| formula | symmetry | system | theory | quadrupole coupling eQVzz/h of ²³Na [MHz] | net spin on the atom (in its Voronoi cell) [electrons] |
|---|---|---|---|---|---|
| magnesia | Fm-3m | nearest-neighbor Na_{Mg}–B_{Mg} pair, charge +1, spin 1/2, about C1 symmetry, nucleus: Na with 6 O at 2.20 to 2.28 Å, part of the defect, 2.27 Å from the atom with the most spin | PBEsol on HSE06 geometries | -2.09 | 0.001 |